First-principles data

intermetallic Cu₂AuBi [F-43m] by PET-MAD-S 1.6 (machine-learned potential) => energy of formation 0.31 eV per atom
barium hafnium tin oxide (Ba₃Hf₂SnO₉) [P4/mmm] by MACE-MPA-0 (machine-learned potential) => energy of formation -3.13 eV per atom
RhNi3CuAl5 [P4mm] by DFT (LDA) (remark: doubtful: it includes the strain energy of another functional's geometry) => energy of formation -0.68 eV per atom
Ca₃Ag₃AsP₂ [P-62m], P-62m order with 44% unlike pairs by DFT (LDA) (remark: doubtful: it includes the strain energy of another functional's geometry) => energy of formation -0.84 eV per atom
ordered FeS₀.₂₅Te₀.₇₅ [Pmm2] by PBE+D3(BJ) => energy of formation -0.15 eV per atom
niobium zirconium oxide (NbZrO₄) [P-4m2] by DFT-PBE (remark: doubtful: it includes the strain energy of another functional's geometry) => energy of formation -2.85 eV per atom
Pt3Se4Te2 [P3m1] by DFT (LDA) => energy of formation -0.38 eV per atom
Ge₂ZrSnO₆ [I4mm] by SevenNet-0 (machine-learned potential) => energy of formation -1.74 eV per atom